Computed values

Al5 As4 In2 Sb3 [#160] by DFT (LDA) -> formation energy from the elements -0.27 eV atom⁻¹
ordered Hf₀.₅Ti₀.₅Au [#99] by PET-MAD-S 1.6 (machine-learned potential) -> formation energy from the elements -0.50 eV atom⁻¹
Au2 S2 Se2 Si1 Zn1 [#5] by DFT-PBEsol -> formation energy from the elements -0.28 eV atom⁻¹
Co1 Rh1 Sc1 Si2 [#119] by DFT-PBEsol -> formation energy from the elements -0.95 eV atom⁻¹
ordered AuGa₀.₂₅Al₀.₇₅ [#123] by MACE-MPA-0 (machine-learned potential) -> formation energy from the elements -0.22 eV atom⁻¹
Al2 Sc1 [#191] by MACE-MPA-0 (machine-learned potential) -> formation energy from the elements -0.46 eV atom⁻¹; vs experiment: Al2 Sc1 (Fd-3m): formation enthalpy -141.6 kJ/mol, or -0.4892 eV/atom (reaction calorimetry)
Mg3Hg4S5Se2 [R3m] by DFT-PBEsol -> formation energy from the elements -0.67 eV atom⁻¹
Al1 Hf1 Pt5 [#123] by SevenNet-0 (machine-learned potential) -> formation energy from the elements -0.94 eV atom⁻¹
Mg2CdTe2Se [Cmc21] by PET-OMAD-S (machine-learned potential) -> formation energy from the elements -0.77 eV atom⁻¹
Ba2 Nb1 O6 Sn1 [#225] by vdW-DF-cx -> formation energy from the elements -2.75 eV atom⁻¹
Ca1 Ga1 Ge1 H1 [#156] by hybrid DFT (HSE06) -> formation energy from the elements -0.47 eV atom⁻¹
Cs1 Ga1 H4 [#216] by DFT-PBEsol -> formation energy from the elements -0.22 eV atom⁻¹
InAlGa2Sb3As [Pm] by hybrid DFT (HSE06) (remark: doubtful: it includes the strain energy of another functional's geometry) -> formation energy from the elements -0.24 eV atom⁻¹
Mg2HgSTe2 [Imm2] by DFT-PBEsol -> formation energy from the elements -0.67 eV atom⁻¹
As1 Au1 Mg1 [#186] by r2SCAN-L -> formation energy from the elements -0.31 eV atom⁻¹
Au1 Ni1 Rh4 [#123] by DFT (r2SCAN) -> formation energy from the elements 0.11 eV atom⁻¹
C4 Mo2 Si1 Ta1 [#156] by SevenNet-l3i5 (machine-learned potential) (remark: doubtful: it relaxed to a cell whose proportions differ from the given one's by over 8%) -> formation energy from the elements 0.19 eV atom⁻¹
Sc2TiGaC [P4/mmm] by hybrid DFT (HSE06) -> formation energy from the elements -0.75 eV atom⁻¹
Al3 As2 P1 [#186] by DFT (r2SCAN) -> formation energy from the elements -0.66 eV atom⁻¹
ZnHgSn2As4 [I-4] by DFT (r2SCAN) -> formation energy from the elements -0.15 eV atom⁻¹
Mg2CdZn2Se5 [I-4m2] by optB86b-vdW -> formation energy from the elements -0.88 eV atom⁻¹
Ag1 Al3 Ca1 Ge2 La2 [#38] by DFT-PBEsol -> formation energy from the elements -0.59 eV atom⁻¹
F8 Mg1 O2 P1 V1 [#8] by rVV10 -> formation energy from the elements -2.75 eV atom⁻¹
MgAl2GeN4 [I-42m] by vdW-DF-cx -> formation energy from the elements -1.23 eV atom⁻¹